{"compound": "Hf₆PtSb₂", "space_group": "P-62m", "method": "DFT-r2SCAN", "magnetic moment [μB/atom]": 0.00}
{"compound": "BaF₂(110)/LaOS(201) heterointerface", "method": "r2SCAN+rVV10 with HSE06 band edges", "valence offset (film less substrate) [eV]": -5.04, "conduction offset (film less substrate) [eV]": 1.28}
{"compound": "LaCu₂(0001)/SrO(100) contact", "method": "r2SCAN+rVV10 with HSE06 band edges", "remark": "this method failed a lab check: a barrier's change between two metals on one substrate", "electron barrier [eV]": 1.47, "hole barrier [eV]": 3.30}
{"compound": "MoSi₂(110)/hexagonal BN(0001) contact", "method": "r2SCAN+rVV10 with HSE06 band edges", "remark": "this method failed a lab check: a barrier's change between two metals on one substrate", "electron barrier [eV]": 2.39, "hole barrier [eV]": 3.12}
{"compound": "CoSi₂(110)/AlB2-type YSi₂(10-10) interface", "method": "r2SCAN+rVV10", "work of separation [J/m²]": 2.29, "shortest distance across [Å]": 2.19, "contact potential [eV]": 0.488}
{"compound": "monolayer WSSe (Se side down) on NiSi2(110)", "method": "r2SCAN+rVV10", "unrelaxed work of separation [J/m²]": 0.353, "spacing [Å]": 3.42, "work function of the contact [eV]": 5.03, "change of vacuum level on adding the sheet [eV]": 0.452}
{"compound": "NaBr(100)/KDyS₂(10-14) interface", "method": "r2SCAN+rVV10", "work of separation [J/m²]": 0.649, "shortest distance across [Å]": 2.79, "interface dipole [eV]": -0.00941}
{"compound": "ErOs", "space_group": "Pm-3m", "system": "(110) surface", "method": "DFT-PBEsol", "surface energy [J/m2]": 1.37}
{"compound": "R-3m PdCoO2(0001) on P63/mmc Pr(0001)", "method": "r2SCAN+rVV10", "work of separation [J/m²]": 5.26, "shortest distance across [Å]": 2.28, "contact potential [eV]": 4.52}
{"compound": "SrNiTeO₆", "space_group": "P312", "method": "r2SCAN+rVV10", "density [g/cm³]": 5.23, "energy above competing phases [meV/atom]": -45, "cohesive energy [eV/atom]": 4.65}
{"compound": "GaGeTe/GaSe heterobilayer", "method": "HSE06 with r2SCAN's spin-orbit shift", "computed lower sheet's gap [eV]": 2.98, "computed upper sheet's gap [eV]": 1.58}
{"compound": "rhombohedral LaAlO₃(10-14)/CuInS₂(110) interface", "method": "r2SCAN+rVV10", "work of separation [J/m²]": 1.36, "shortest distance across [Å]": 2.18, "interface dipole [eV]": -1.01}
{"compound": "P-31m Ta2N(10-10) on P63mc AlN(11-20)", "method": "r2SCAN+rVV10", "shortest distance across [Å]": 2.06, "interface dipole [eV]": 0.137}
{"compound": "ZrC(100)/Li(100) interface", "method": "r2SCAN+rVV10", "work of separation [J/m²]": 1.59, "shortest distance across [Å]": 2.06, "contact potential [eV]": 1.04}
{"compound": "WN(0001)/InF₃(01-12) interface", "method": "r2SCAN+rVV10", "shortest distance across [Å]": 2.04, "interface dipole [eV]": -0.0829}
{"compound": "Sb₂Te₂Se/antimonene heterobilayer", "method": "r2SCAN+rVV10 with HSE06 band edges", "electron barrier from the lower sheet into the upper [eV]": -1.01}